DFT results

Compound; Symmetry; Method; Formation energy [eV/atom]
TaNbC2; P-3m1, #164; DFT (LDA); -0.28
V2CN; P-6m2, #187; DFT-PBEsol; -0.80